Computed values

monoclinic ZrO2 (P21/c), C on O's site next to Cl on O's site, charge 0, spin 1/2, on the O site with 4 Zr at a mean 2.21 Å and the O site with 3 Zr at a mean 2.09 Å, about C1 symmetry, nucleus: Zr with 6 O at 2.09 to 2.23 Å, 1 C at 2.27 Å and 1 Cl at 3.24 Å, 2.27 Å from the atom with the most spin / HSE06 (remark: this charge is never the stable one; the isotropic part lacks core polarization) / ⁹¹Zr anisotropic hyperfine coupling constant b (A∥ = a + 2b): -1.24 MHz